First-principles data

* CsKH2I4 in No. 97, using the CsRbH2I4 cell parameters: vdW-DF-cx theoretical band gap 4.1 eV
* ZnSbAs2 in No. 8, using the SnSbAs2 cell parameters: DFT-HSE06 theoretical band gap 0.0 eV
* GeAs2Te4 in No. 166, +2.4% (0001) biaxial strain, out-of-plane dimension fixed: DFT-HSE06 theoretical band gap 0.5 eV
* CuGeSbTe in R3m: HISS theoretical band gap 0.0 eV
* PdSnBi2 in No. 65, using the PdSnSb2 cell parameters: PBEsol+DMFT theoretical band gap 0.0 eV
* Y2ZrAl6 in No. 191, using the Sc2ZrAl6 cell parameters: DFT-HSE06 theoretical band gap 0.0 eV
* GeSi3C3Sn in Cm: HSEsol theoretical band gap 0.5 eV
* MgI2 in P63mc: mTASK theoretical band gap 6.0 eV